transition-state theory on rev-vdW-DF2//r²SCAN+rVV10 predicts that the reaction HfCp(NMe2)3 → Hf(C5H5)(NMe2)2* + NMe2* (opening one of the surface's Si-O bonds; HfCp(NMe2)3 = (cyclopentadienyl)tris(dimethylamido)hafnium) on dried amorphous SiO2 with 1.4 × 10¹⁴ free OH/cm² and strained, exposed surface Si (cell footprint 1.45 nm², gas pressure set to 10 Pa) (remark: this method missed its lab check on sticking probabilities; a lower path may exist; an unconfirmed saddle; one patch of a glass that a learned potential made; the adsorbed molecule has a nearly broken bond; the slab has a lower form; with estimated vibrations) has an Arrhenius activation energy of the reaction from the adsorbed state at 250 °C of 1.21 eV and a log10(k/s⁻¹) from the adsorbed state at 250 °C of 5.0.

transition-state theory on r²SCAN+rVV10 predicts that the reaction Hf(NMe2)4 → HfC8H24N4(H)* (in which the surface's O-H bond parts, with what it took from the surface in brackets; Hf(NMe2)4 = tetrakis(dimethylamido)hafnium) at a full inhibitor layer of trimethoxy(phenyl)silane (bound by SiPh(OMe)3 + H* → SiC8H11O2* + CH4O; 2.5 per nm²) on amorphous HfO2 with 6.7 OH per nm² (1.19 nm² cell, gas at 10 Pa) (remark: not checked against measurements; a surface atom is drawn up, over an unknown barrier; an unconfirmed saddle; one patch of a glass that a learned potential made; with estimated vibrations) has an Arrhenius activation energy of the reaction from the adsorbed state at 250 °C of 1.62 eV, a log10 of the attempt frequency for reaction from the adsorbed state in s⁻¹ at 250 °C of 9.9, a log10(k/s⁻¹) from the adsorbed state at 250 °C of -5.7 and a log10(r_fwd / s⁻¹) per site at 250 °C, reverse reaction neglected of -15.9.

transition-state theory on optB88-vdW//r²SCAN+rVV10 predicts that the reaction [C2F3O2]* + MoO2Cl2 → Cl* + [C2F3O2]MoO2Cl* at a full inhibitor layer of CF3COOH (bound by CF3COOH → C2O2F3* + ½ H2; 5.6 per nm²), less one molecule per cell, on TiN (100), bare (cell footprint 1.78 nm², gas pressure set to 10 Pa) (remark: not checked against measurements; an unconfirmed saddle; with estimated vibrations) has an Arrhenius activation energy of the reaction from the adsorbed state at 400 °C of 3.10 eV, a log10(k/s⁻¹) from the adsorbed state at 400 °C of -10.0, a base-10 logarithm of the reverse rate coefficient in s⁻¹ at 400 °C of 7.6 and a log10(r_fwd / s⁻¹) per site at 400 °C, reverse reaction neglected of -12.6.

transition-state theory on r²SCAN+rVV10 gives the reaction N-H* + Ru(EtCp)2 → N-Ru(EtCp)* + EtCpH (Ru(EtCp)2 = bis(ethylcyclopentadienyl)ruthenium) at a full inhibitor layer of 1,2,4-triazole (bound by triazole + NH2* → C2H2N3* + NH3; 3.4 per nm²) on amorphous Si3N4 surface with 4.3 NH2 nm⁻² and 4.3 NH nm⁻² (cell footprint 1.16 nm², gas pressure set to 10 Pa) (remark: not checked against measurements; its edge-sharing tetrahedra may be unusually reactive; one patch of a glass that a learned potential made; the slab has a lower form; with estimated vibrations) an Arrhenius activation energy of the reaction from the adsorbed state at 250 °C of 3.10 eV, a log10 of the attempt frequency for reaction from the adsorbed state in s⁻¹ at 250 °C of 12.9, a log10(k/s⁻¹) from the adsorbed state at 250 °C of -16.9, a base-10 logarithm of the reverse rate coefficient in s⁻¹ at 250 °C of 2.7, an Ea,des of the gaseous product at 250 °C (Arrhenius) of 0.81 eV and a log10 of the attempt frequency for desorption of the volatile product in s⁻¹ at 250 °C of 18.4.